Simulation summary

At the GGA-PBEsol level, a neutral gallium-on-aluminum antisite in ordered ZrPdCuGa0.5Al0.5 in P-4m2, #115 (32-atom supercell, referenced to the pure elements) shows a formation energy of 0.2 eV. According to HSE, a neutral Ge-on-Au antisite in CaAuAl4Ge2 in R-3m (32-atom cell, from the pure elements) (remark: doubtful: it includes the strain energy of another functional's geometry) has a formation energy of 1.7 eV. At the LDA level, a neutral lead vacancy in Pb2GeBr6 in P-31m, #162 (27-atom supercell, referenced to the pure elements) (remark: doubtful: it includes the strain energy of another functional's geometry) shows a formation energy of 3.3 eV. According to r²SCAN, a neutral germanium vacancy in Ti2GeN in R-3m, #166 (28-atom supercell, referenced to the pure elements) has a formation energy of 1.2 eV. According to PET-OMat-S (machine-learned potential), a neutral Zn interstitial in Zr4ZnGa in I422 (24-atom cell, from the pure elements) has a formation energy of 1.7 eV. According to PET-OMat-S (machine-learned potential), a neutral B vacancy in Fe2CoPtB2 in Fmm2 (36-atom cell, from the pure elements) has a formation energy of 0.5 eV. At the r²SCAN level, a neutral gold-on-gallium antisite in GaCu2Au6 in C2/m, #12 (36-atom supercell, referenced to the pure elements) shows a formation energy of 0.4 eV. At the r²SCAN level, a neutral In-on-Sb antisite (site 2 of 3) in In5AlAs3Sb3 in P3m1 (36-atom cell, from the pure elements) shows a formation energy of 1.5 eV. According to MS1, neutral hydrogen in an interstitial position in InCa3N3 in P6_3/m, #176 (28-atom supercell, referenced to the pure elements) (remark: doubtful: it includes the strain energy of another functional's geometry) has a formation energy of -0.2 eV. At the r2SCAN+SOC level, a neutral indium vacancy (11-fold site) in In5AgLa in P4/mmm, #123 (28-atom supercell, referenced to the pure elements) (remark: doubtful: it includes the strain energy of another functional's geometry) shows a formation energy of 0.8 eV. According to HSE, a neutral Pd-on-Zr antisite in Zr2PdSi2 in P4/mbm (40-atom cell, from the pure elements) (remark: doubtful: it includes the strain energy of another functional's geometry) has a formation energy of 1.6 eV. According to rVV10, a neutral gallium vacancy (site 3 of 5) in ordered In0.375Ga0.625Se in P3m1, #156 (64-atom supercell, referenced to the pure elements) has a formation energy of 2.1 eV.